Computed values

Calculations on the hexagonal BiC2GeHf4(11-20) surface in P-6m2 (film 5.0 angstroms in thickness) with AM05 (remark: doubtful: it includes the strain energy of another functional's geometry) yield a specific surface energy of 2.13 J/m².
With PBEsol, we obtain for the orthorhombic Ba3Ge4(010) surface in Immm (film 12.4 angstroms in thickness) a specific surface energy of 0.81 J/m².
Calculations on the hexagonal AgPd(11-20) surface in P-6m2 (film 5.6 angstroms in thickness) with PBEsol yield a specific surface energy of 1.61 J/m².
Calculations on the (001) surface of Mn2CuAs2O8 in P-1 (6.2 Å film) with PET-OMat-S (machine-learned potential) yield a specific surface energy of 0.31 J/m².
Calculations on the orthorhombic CuS2Y(001) surface in P212121 (film 6.2 angstroms in thickness) with PBEsol yield a specific surface energy of 0.58 J/m².
Calculations on the monoclinic S5SeSr6(010) surface in C2/m (film 6.4 angstroms in thickness) with r2SCAN yield a specific surface energy of 1.00 J/m².
With r2SCAN, we obtain for the tetragonal FeNi5Pd2(100) surface in I4/mmm (film 5.5 angstroms in thickness) a specific surface energy of 2.19 J/m².
With r2SCAN+rVV10, we obtain for the tetragonal As2Ni4Yb(001) surface in P42/mnm (film 9.2 angstroms in thickness) (remark: doubtful: it includes the strain energy of another functional's geometry) a specific surface energy of 1.94 J/m².
With PET-MAD-S 1.6 (machine-learned potential), we obtain for the orthorhombic Ga5PSb4(100) surface in Imm2 (film 8.5 angstroms in thickness) a specific surface energy of 0.56 J/m².
Calculations on the monoclinic AgCu8Pt3(001) surface in C2/m (film 12.8 angstroms in thickness) with HSE06 (remark: doubtful: it includes the strain energy of another functional's geometry) yield a specific surface energy of 1.42 J/m².
Calculations on the orthorhombic NiPdTe(010) surface in Pnma (film 5.6 angstroms in thickness) with r2SCAN yield a specific surface energy of 0.91 J/m².
With SevenNet-l3i5 (machine-learned potential), we obtain for the (10-10) surface of Hf2Si in P-62m (12.5 Å film) a specific surface energy of 1.65 J/m².
Calculations on the orthorhombic CdHg4SeTe4(100) surface in Imm2 (film 9.1 angstroms in thickness) with HSE06 (remark: doubtful: it includes the strain energy of another functional's geometry) yield a specific surface energy of 0.14 J/m².
With PET-MAD-S 1.6 (machine-learned potential), we obtain for the (110) surface of SrSn4 in Cmcm (13.7 Å film) a specific surface energy of 0.50 J/m².
With HSE06, we obtain for the cubic aluminum(001) surface in P4132 (film 6.9 angstroms in thickness) (remark: doubtful: it includes the strain energy of another functional's geometry) a specific surface energy of 0.91 J/m². When Al (Fm-3m) is measured, the mean surface energy is 1.08 J/m² (at the melting point).
Calculations on the trigonal Ga3Y2Zn(11-20) surface in P3m1 (film 8.7 angstroms in thickness) with BEEF-vdW (remark: doubtful: it includes the strain energy of another functional's geometry) yield a specific surface energy of 1.14 J/m².